First-principles data

According to PET-OMat-S (machine-learned potential), MgMn3Hg2Te6 (C2) (remark: without LO-TO splitting) has a maximum zone-center phonon frequency (no LO-TO splitting) of 244 1/cm.

At the r2SCAN level, Mg2Ni (Fm-3m) (remark: without LO-TO splitting) shows a maximum zone-center phonon frequency (no LO-TO splitting) of 276 1/cm.

At the HSE06 level, YAg (Cmcm) (remark: without LO-TO splitting) shows a maximum zone-center phonon frequency (no LO-TO splitting) of 144 1/cm.

At the PBEsol level, MnNbZn6 (P4/mmm) (remark: without LO-TO splitting) shows a maximum zone-center phonon frequency (no LO-TO splitting) of 254 1/cm.

According to PBEsol, La2Bi2In2O (I4/mmm) (remark: without LO-TO splitting) has a maximum zone-center phonon frequency (no LO-TO splitting) of 360 1/cm.

According to MACE-MPA-0 (machine-learned potential), Ba2IrCuO6 (I4/m) (remark: without LO-TO splitting) has a maximum zone-center phonon frequency (no LO-TO splitting) of 577 1/cm.

According to PBEsol, NbAlCo (P63/mmc) (remark: without LO-TO splitting) has a maximum zone-center phonon frequency (no LO-TO splitting) of 431 1/cm.

At the r2SCAN level, LaPb2TaO6 (I4/m) (remark: without LO-TO splitting) shows a maximum zone-center phonon frequency (no LO-TO splitting) of 789 1/cm.